Calculated properties

Within PET-OMat-S (machine-learned potential), a (11-20) slab of hexagonal titanium manganese antimonide (TiMnSb) in P63/mmc (6.7 Å film) is found to have a surface energy σ of 0.90 J/m^2.

Within rMS-RPBEl, Cd substituting for Sn in L12 Pt3Sn in Pm-3m (1 in 8) (remark: doubtful: it includes the strain energy of another functional's geometry) is found to have an energy of substitution of 0.58 eV.

the rhombohedral AlBN2(11-20) surface in R3m (5.7 Å film) was studied in PBEsol, where its ionization potential (IP) equals 5.34 eV.

Within r2SCAN+SOC, the monoclinic intermetallic PtSn2(1 0 0) surface in P21/c (12.1 Å film) is found to have a DOS within ~0.2 eV of E_F of 0.456 states/eV per atom.

Within HSE06, a (110)-oriented film of intermetallic Zr2TiCu (about 11 Å thick, with Mn for the outermost Cu) is found to have a work function of 3.58 eV.

The (100) surface of MgMnPd6 in I4mm (3.9 Å film) was studied in PBEsol, where its work function equals 4.78 eV.

Within PBEsol, the monoclinic AcHO2(1 0 0) surface in P21 (8.5 Å film) is found to have an ionization potential (IP) of 4.48 eV.

Within r2SCAN, the point defect Ir(Pt) in L12 PtNi3 in Pm-3m (1 in 8) (remark: doubtful: the cells may be in different spin or electronic states, so their differences needn't come from the stated change) is found to have a DOS within ~0.4 eV of E_F of 1.093 states/eV per atom, a spin polarisation in the vicinity of the Fermi level of -66.59 %, a cell spin magnetic moment of 23.62 μB and a largest atomic spin magnetic moment of 0.898 μB.

Within vdW-DF-cx, the tetragonal intermetallic ZrPd2Ag(1 1 0) surface in P4/mmm (7.3 Å film) is found to have a work function of 4.18 eV.

Within PBEsol, the point defect Zn(Au) in tetragonal intermetallic CrPd9Au2 in P4/mmm (1 in 4) (remark: not the ground state) is found to have an energy of substitution of -1.04 eV.

The point defect Mn(V) in rhombohedral titanium vanadium oxide (TiVO3) in R3c (1 in 8) was studied in TASK, where its cell spin magnetic moment equals 2 μB and its largest atomic spin magnetic moment equals 4.492 μB.

Within r2SCAN+D3(BJ)-ATM, the rhombohedral MgCdSeTe(11-20) surface in R3m (6.6 Å film) (remark: doubtful: it includes the strain energy of another functional's geometry) is found to have a surface energy σ of 0.46 J/m^2.

Within r2SCAN, the (10-11) surface of VW8Mo4 in R-3m (7.6 Å film) is found to have a work function of 4.24 eV.

Within HSEsol, the point defect Al(i)^{0} in trigonal intermetallic Hf2CoCu3Al2 in P3m1 (32-atom cell) is found to have a DOS within ~0.4 eV of E_F of 0.291 states/eV per atom.

tetragonal platinum nickel germanide (PtNi3Ge2) in P4mm was studied in PBEsol, where its DOS within ~0.4 eV of E_F equals 0.286 states/eV per atom, its arithmetic mean of the Voigt and Reuss shear moduli equals 21.83 GPa, its E_VRH equals 63.16 GPa, its C11 equals 239.3 GPa, its C12 equals 176.6 GPa and its C13 equals 156.1 GPa.

tetragonal intermetallic Sr4ZnIn in P4/mmm was studied in r2SCAN, where its DOS within ~0.2 eV of E_F equals 0.766 states/eV per atom.